Calculated properties

We ran r²SCAN+rVV10 on amorphous SiO2 with free OH (rearranged, 0.7 HCl adsorbed per nm²) (A = 1.45 nm² per surface cell) (remark: a rebuilt layer, which a real surface needn't reach; one patch of a glass that a learned potential made) and found that its shift of the vacuum level from the unmodified surface (against the potential deep in the slab) is 0.04 eV.